DFT results

Formula & Space group & Case & Method & Remark & Result \\
\hline
Tl4GaAlSb6 & Pm & on the lattice of In4GaAlSb6 & DFT-PBE & doubtful & electronic DOS in a window of about ±0.4 eV centered on the Fermi energy 0.112 states/eV per atom \\
K2BiSbS4 & C2/m & - & PBE0 & - & theoretical direct band gap 2.888 eV \\